DFT results

a free-standing (211) film of 5 cation layers cut from antipolar orthorhombic (Pbca) HfO2, indexed on a 10.0 × 5.2 × 5.0 Å cell, with 3 HF taken up on each face per 89 Å² cell | r²SCAN+rVV10 (remark: not checked against measurements) | surface stress fxx (x along the 7.25 Å cell edge, tensile > 0) 2.22 N/m | surface stress component perpendicular to the 7.25 Å axis (positive in tension) 2.44 N/m | absolute value of the shear surface stress τxy with x parallel to the 7.25 Å lattice vector 0.38 N/m